Computed values

Al₂Se₅ (C2/m, No. 12) | r2SCAN with independent particles and HSE06's gap, at long wavelengths | Δn(ω→0) in the IPA: 0.993 | index of refraction n(λ → ∞) at the independent-particle level: 2.96